Calculated properties

| Formula | Space group | System | Method | Remark | Result |
|---|---|---|---|---|---|
| SrPt2InSb | #11 | (010)-oriented surface, 9.0 Å film | HISS+SOC | - | near-Fermi-level density of states (DOS, window half-width ≈ 0.2 eV) 0.410 states/eV per atom |
| NbAu2 | #191 | (11-20)-oriented surface, 4.6 Å film | rev-vdW-DF2 | - | near-Fermi-level density of states (DOS, window half-width ≈ 0.2 eV) 1.274 states/eV per atom |
| Fe4Ni3 | R3m | (11-20) surface, 4.9 Å film | r²SCAN | - | near-Fermi-level density of states (DOS, window half-width ≈ 0.2 eV) 0.756 states/eV per atom; electron spin polarization in an energy window around EF -61.52 %; highest spin magnetic moment among all atomic sites 3.224 μB |
| BaSrMgIn | F-43m | - | r²SCAN | - | near-Fermi-level density of states (DOS, window half-width ≈ 0.2 eV) 0.775 states/eV per atom; Fermi velocity averaged over the Fermi surface 4.100 10⁵ m/s |
| BaCu2Al | #166 | (10-10)-oriented surface, 6.2 Å film | GGA-PBEsol | - | near-Fermi-level density of states (DOS, window half-width ≈ 0.2 eV) 0.590 states/eV per atom |
| Ti5GaSb2 | #140 | (101)-oriented surface, 9.2 Å film | HSE | - | near-Fermi-level density of states (DOS, window half-width ≈ 0.2 eV) 0.550 states/eV per atom |
| Zr2TaFe | - | (110) film, about 9 Å thick, with Co for the outermost Fe | BLYP | - | near-Fermi-level density of states (DOS, window half-width ≈ 0.2 eV) 0.899 states/eV per atom |
| VMoRu | #129 | (100)-oriented surface, 6.0 Å film | HSEsol | - | near-Fermi-level density of states (DOS, window half-width ≈ 0.2 eV) 0.618 states/eV per atom |
| CuInSn2 | #123 | (110)-oriented surface, 4.5 Å film | AM05 | doubtful | near-Fermi-level density of states (DOS, window half-width ≈ 0.2 eV) 0.552 states/eV per atom |
| BaInP | Pnma | (100) surface, 11.4 Å film | HSE | - | near-Fermi-level density of states (DOS, window half-width ≈ 0.2 eV) 0.314 states/eV per atom |
| Mn2Ga5 | #127 | (100)-oriented surface, 8.7 Å film | GGA-PBEsol | - | near-Fermi-level density of states (DOS, window half-width ≈ 0.2 eV) 0.461 states/eV per atom; electron spin polarization in an energy window around EF -26.26 %; highest spin magnetic moment among all atomic sites 2.726 μB |
| PtAu3 | #139 | (100)-oriented surface, 10.3 Å film | r²SCAN | doubtful | near-Fermi-level density of states (DOS, window half-width ≈ 0.2 eV) 0.304 states/eV per atom |
| Sc4Rh2AuCu | #166 | (10-10)-oriented surface, 4.0 Å film | SOGGA | - | near-Fermi-level density of states (DOS, window half-width ≈ 0.2 eV) 0.823 states/eV per atom |
| Sc4PtIn3 | #123 | (110)-oriented surface, 11.4 Å film | r2SCAN+SOC | - | near-Fermi-level density of states (DOS, window half-width ≈ 0.2 eV) 0.655 states/eV per atom |
| Sc2O | #141 | (100)-oriented surface, 10.9 Å film | GGA-PBEsol | - | near-Fermi-level density of states (DOS, window half-width ≈ 0.2 eV) 0.804 states/eV per atom |
| Pt5In | - | thin film exposing the (010) face, about 8 Å thick ({110} on the underlying cubic axes), with Au for the outermost Pt | optB86b-vdW | - | near-Fermi-level density of states (DOS, window half-width ≈ 0.2 eV) 0.662 states/eV per atom |
| TaTiSi2 | - | (11-20) film, about 7 Å thick ({110} on the underlying cubic axes), with Ge for the outermost Si | vdW-DF-cx | - | near-Fermi-level density of states (DOS, window half-width ≈ 0.2 eV) 0.799 states/eV per atom; electron spin polarization in an energy window around EF 7.97 %; highest spin magnetic moment among all atomic sites 0.196 μB |
| CaPtGa2 | #63 | (010)-oriented surface, 15.1 Å film | rMS-RPBEl | - | near-Fermi-level density of states (DOS, window half-width ≈ 0.2 eV) 0.528 states/eV per atom |
| Sr2Rh3Sb4 | #69 | - | r2SCAN+SOC | - | near-Fermi-level density of states (DOS, window half-width ≈ 0.2 eV) 0.582 states/eV per atom |
| HfSTe | #6 | 2D sheet, 1 layer | rev-vdW-DF2 | - | near-Fermi-level density of states (DOS, window half-width ≈ 0.2 eV) 0.165 states/eV per atom |
| TiPdNiSn | #216 | (110)-oriented surface, 11.0 Å film | r²SCAN | - | near-Fermi-level density of states (DOS, window half-width ≈ 0.2 eV) 0.840 states/eV per atom |
| ZrAg4 | #71 | - | GGA-PBEsol | - | near-Fermi-level density of states (DOS, window half-width ≈ 0.2 eV) 0.442 states/eV per atom |
| YNi2In | P63/mmc | (10-10) surface, 7.5 Å film | r²SCAN | - | near-Fermi-level density of states (DOS, window half-width ≈ 0.2 eV) 0.687 states/eV per atom |
| WSi3C4 | #8 | - | GGA-PBEsol | - | near-Fermi-level density of states (DOS, window half-width ≈ 0.2 eV) 0.334 states/eV per atom |